Simulation summary

Calculations on KLiCu₂Te₂ [P3̄m1, No. 164] with DFT-PBE yield a hole eff. mass (directional harmonic avg.) of 0.242 m₀.